Formula; Symmetry; Method; Remark; Magnetic moment [μB per atom]
Al2Mg5Sr; Immm; DFT (r2SCAN); -; 0.0
Zr3Eu5S12; P-62m; DFT (r2SCAN); the magnetic order is undecided; 1.6
half-Heusler SnAuMg; -; DFT (r2SCAN); -; 0.0
Ru3MoY2; R-3m; r²SCAN+rVV10; the magnetic order is undecided; 0.1
LuAG (Al5Lu3O12); -; hybrid DFT (HSE06); -; 0.0
La4SiO2; Cmcm; r²SCAN+rVV10; the magnetic order is undecided; 0.1
CuPt3(SO4)4; P-1; DFT (r2SCAN); the magnetic order is undecided; 0.0
Zn9Cu2La; I41/amd; DFT (r2SCAN); -; 0.0
SnZnK2Se4; I-42m; hybrid DFT (HSE06); -; 0.0
Zr5C3Bi2; R-3m; DFT (r2SCAN); -; 0.0
Al2Ti5; C2/m; DFT (r2SCAN); -; 0.0
Ti13Co8Al9; R3m; DFT (r2SCAN); the magnetic order is undecided; 0.1
Ni6CoZr2; C2/m; DFT (r2SCAN); the magnetic order is undecided; 0.3
Nb15In16AgO48; P1; r²SCAN+rVV10; -; 0.0
CoTe7Se8O32; P1; DFT (r2SCAN); -; 0.1
Mo2O3; R-3c; hybrid DFT (HSE06); -; 0.0
GdAlSi; I41md; DFT (r2SCAN); -; 0.0
SnCdAg2Te3Se; Cm; r²SCAN+rVV10; -; 0.0
HgMg5Sc6; Cmmm; r²SCAN+rVV10; the magnetic order is undecided; 0.1
Si53As; F-43m; hybrid DFT (HSE06); -; 0.0
Ti4TbN6; Cmcm; DFT (r2SCAN); 4f moments left out; 0.0
CoFeV2Zr2; C2/m; DFT (r2SCAN); -; 0.0
TlEr3Te2; Immm; r²SCAN+rVV10; 4f moments left out; 0.0
In16Sr15BaO40; P1; r²SCANh; -; 0.0
LiTa6O15; Pmc21; hybrid DFT (HSE06); -; 0.0
In3ScS6; R3; r²SCAN+rVV10; -; 0.0
IO3; P-1; optB88-vdW; -; 0.0
InCu2BS4; I-4; r²SCANh; -; 0.0
Pt8Tc; I4/mmm; DFT (r2SCAN); -; 0.3
MnGaAl3; Imma; DFT (r2SCAN); -; 0.0
Nd5Sb4Te; I4/m; r²SCAN+rVV10; 4f moments left out; 0.0
Pd5KAs3; Cmcm; DFT (r2SCAN); -; 0.0